First-principles data

## HfZr$_{2}$VN$_{2}$ (Amm2)
PBE results
N(E) within ~0.2 eV of E$_{F}$: 0.520 states/eV per atom

## InAg$_{3}$ (Fm$\bar{3}$m)
WC results
N(E) within ~0.2 eV of E$_{F}$: 0.264 states/eV per atom

## CuInSe$_{2}$ (R3m), uniaxially strained by -1% along [11$\bar{2}$0]
PBEsol results
N(E) within ~0.2 eV of E$_{F}$: 0.129 states/eV per atom
elastic strain energy: 0.418 meV per atom
stress along the uniaxial loading direction (positive for tension): -0.569 GPa

## LiPt6Zn (P4/mmm)
PBE results
N(E) within ~0.2 eV of E$_{F}$: 0.682 states/eV per atom

## Cu2SeBr2 (Pmmm), on the lattice of Cu2SBr2
rev-vdW-DF2 results
N(E) within ~0.2 eV of E$_{F}$: 0.807 states/eV per atom

## ordered Ta$_{0.5}$Nb$_{0.5}$C (P$\bar{6}$m2)
PBE results
N(E) within ~0.2 eV of E$_{F}$: 0.444 states/eV per atom

## Cu$_{2}$AuSn (Fm$\bar{3}$m), in the Cu$_{2}$NiSn lattice
r2SCAN results
N(E) within ~0.2 eV of E$_{F}$: 0.193 states/eV per atom
average electron speed at the Fermi level: 13.46 10⁵ m/s

## FeB-type ZrSi, biaxially strained by -2.4% in the (001) plane, cell otherwise fixed
AM05 results
N(E) within ~0.2 eV of E$_{F}$: 0.259 states/eV per atom

## HfNiSi$_{2}$ (Pmma)
PBEsol results
N(E) within ~0.2 eV of E$_{F}$: 0.441 states/eV per atom

## Co3NiSi4 (R3)
LDA results
N(E) within ~0.2 eV of E$_{F}$: 0.378 states/eV per atom

## Eu2GaAl3 (R-3m)
LDA results
remark: doubtful
N(E) within ~0.2 eV of E$_{F}$: 1.030 states/eV per atom
spin polarization near the Fermi level: 57.30 %

## Co$_{2}$HfSi$_{2}$ (I4/mmm)
r2SCAN results
N(E) within ~0.2 eV of E$_{F}$: 0.422 states/eV per atom